DFT results

Task: estimate the GGA-PBEsol result for TiFeP in P6̄2m.
Answer: D(E) averaged from about 0.4 eV below to about 0.4 eV above EF 0.741 states/eV per atom

Q: What does GGA-PBEsol give for La2Au4Ga3Al in C222?
A: The D(E) averaged from about 0.4 eV below to about 0.4 eV above EF is 0.510 states/eV per atom.

Q: What does r²SCAN give for a Zr substitutional on Ta (Zr_Ta) in Ta₂Au in Fmmm (Zr doping level: 8.33%)?
A: The D(E) averaged from about 0.4 eV below to about 0.4 eV above EF is 0.671 states/eV per atom.

Q: What does BEEF-vdW give for Hf₂Fe₁₂P₇ in P6̄?
A: The D(E) averaged from about 0.4 eV below to about 0.4 eV above EF is 0.774 states/eV per atom, the electron spin polarization in an energy window around EF is 7.67 % and the largest local magnetic moment (spin contribution) is 0.908 μ_B.

Task: estimate the AM05 result for a neutral Sb-on-Sc antisite defect (Sb_Sc) (next to 6 Sb) in Sc₃Sb₂S in P3̄m1 (24-site supercell).
Answer: D(E) averaged from about 0.4 eV below to about 0.4 eV above EF 0.355 states/eV per atom

Q: What does GGA-PBEsol give for a neutral La vacancy (V_La) (14-fold site) in La₅Pd₂Ga in Fmmm (32-site supercell)?
A: The D(E) averaged from about 0.4 eV below to about 0.4 eV above EF is 1.107 states/eV per atom.

Q: What does LDA give for a neutral Ga vacancy (V_Ga) (9-fold site) in CoGa₅ in I4/mcm (24-site supercell)?
A: The D(E) averaged from about 0.4 eV below to about 0.4 eV above EF is 0.398 states/eV per atom.

Q: What does GGA-PBEsol give for a neutral Ag vacancy (V_Ag) in SrY₂Ag₂Al₇ in C2/m (36-site supercell)?
A: The D(E) averaged from about 0.4 eV below to about 0.4 eV above EF is 0.445 states/eV per atom.

Task: estimate the HSE result for a neutral Ga vacancy (next to 2 Ga) in La3Ga3Al in P-1 (28-atom cell).
Answer: D(E) averaged from about 0.4 eV below to about 0.4 eV above EF 0.614 states/eV per atom

Task: estimate the GGA-PBEsol result for a neutral Sc vacancy (V_Sc) in Mg₂Sc₆C in Fm3̄m (36-site supercell).
Answer: D(E) averaged from about 0.4 eV below to about 0.4 eV above EF 1.196 states/eV per atom

Task: estimate the rev-vdW-DF2 result for a W substitutional on Ti (W_Ti) (site 2 of 2) in Ti₄SnC₂P in P6̄m2 (1 in every 16 substituted).
Answer: D(E) averaged from about 0.4 eV below to about 0.4 eV above EF 0.387 states/eV per atom

Task: estimate the GGA-PBEsol result for Zr₄C₂NO in R3̄m.
Answer: D(E) averaged from about 0.4 eV below to about 0.4 eV above EF 0.298 states/eV per atom

Task: estimate the HSEsol result for an Ag substitutional on In (Ag_In) (site 2 of 3) in La₂RhIn₈ in P4/mmm (Ag doping level: 12.5%) (remark: doubtful: the average over energy may be far from the value at the Fermi level itself, and can even change the other way).
Answer: D(E) averaged from about 0.4 eV below to about 0.4 eV above EF 0.332 states/eV per atom

Task: estimate the BEEF-vdW result for Ti₃Ru in Cmcm.
Answer: D(E) averaged from about 0.4 eV below to about 0.4 eV above EF 1.105 states/eV per atom

Q: What does HSE give for ordered Ta₀.₅Nb₀.₅N in P3m1?
A: The D(E) averaged from about 0.4 eV below to about 0.4 eV above EF is 0.141 states/eV per atom.

Q: What does MS-B86bl give for CaLaRh4In2 in P-6m2?
A: The D(E) averaged from about 0.4 eV below to about 0.4 eV above EF is 0.716 states/eV per atom.